DFT results

crystal	method	result
S-doped Cu Σ17(410) grain boundary (spacious substitutional site)	PET-MAD (a learned potential)	E_seg per defect -0.649 eV; EGB 0.562 J/m^2; excess volume 0.907 Å
O-doped Mo Σ5(310) GB (interstitial site 1)	r²SCAN (VASP, on a learned potential's structure, mesh ang: 32)	E_seg per defect -1.81 eV
C-doped Cu Σ5(310) GB (interstitial site 1)	PET-MAD (a learned potential)	E_seg per defect -0.598 eV; excess volume 0.434 Å
Σ3(112) molybdenum grain boundary with carbon segregated to interstitial site 3	PET-MAD (a learned potential)	E_seg per defect -0.739 eV; EGB -0.383 J/m^2; excess volume 0.225 Å
(10-14) GB in Ru with C occupying interstitial site 1 and S substituting for Ru at the expanded site	PET-MAD (a learned potential)	E_seg per defect -0.8 eV; EGB 0.621 J/m^2; excess volume 0.811 Å
Ru (10-15) grain boundary with C at interstitial site 2	r²SCAN (our DFT code, relaxing)	E_seg per defect -1.30 eV; excess volume 0.290 Å; specific resistance AR 0.724 fΩ m²
Σ = 11 (113) CSL boundary in copper (2-fold simulation cell) with O in place of the tightly packed Cu atom and S inserted in void 2	r2SCAN	E_seg per defect -0.318 eV; EGB -0.125 J/m^2; excess volume 1.31 Å; specific resistance AR 1.586 fΩ m²
Cu Σ3(111) grain boundary (structure 2, 12-fold supercell) with O at interstitial site 1	r2SCAN	E_seg per defect -0.264 eV; EGB 0.0226 J/m^2; excess volume 0.0412 Å; specific resistance AR 0.2262 fΩ m²
second configuration of the Co Σ7(123) GB with co-segregated interstitials P (site 1) and B (sites 2 and 3)	r²SCAN (our DFT code, relaxing)	E_seg per defect -1.47 eV; EGB -1.49 J/m^2; excess volume 0.816 Å
Σ3(111) tungsten grain boundary with oxygen segregated to interstitial site 1	PET-MAD (a learned potential)	E_seg per defect -2.99 eV; excess volume 0.431 Å
B-doped Rh Σ27(115) grain boundary (interstitial site 1)	r²SCAN (our DFT code, on a learned potential's structure, mesh ang: 36)	E_seg per defect -1.11 eV; EGB 0.486 J/m^2
(10-15) grain boundary in ruthenium containing a monovacancy at its compressed site	PET-MAD (a learned potential)	E_seg per defect -1.10 eV; EGB 2.20 J/m^2; excess volume 0.318 Å
Ru (10-11) grain boundary with substitutional Cl at the tight site	r2SCAN	E_seg per defect -1.84 eV; excess volume 1.06 Å; specific resistance AR 0.7223 fΩ m²
a Σ3 twist (110) grain boundary in Cu, second form, with its roomy atom taken out, in a 2-fold cell	r2SCAN	E_seg per defect -0.231 eV; EGB 1.12 J/m^2; excess volume 0.349 Å; specific resistance AR 0.1879 fΩ m²
Ir Σ5(310) GB with B_i (site 1) + C_i (site 2)	r²SCAN (our DFT code, relaxing)	E_seg per defect -1.57 eV; excess volume 0.698 Å; specific resistance AR 0.8161 fΩ m²
Σ3(111) copper grain boundary with hydrogen segregated to interstitial site 2	PET-MAD (a learned potential)	E_seg per defect 0.0464 eV; EGB 0.161 J/m^2; excess volume 0.586 Å